- Sc₃LaP₄ (Pm3̄m, cubic): WC (remark: doubtful: it includes the strain energy of another functional's geometry) E_mix (ref. LaP and ScP, both Fm3̄m) 160.5 meV per atom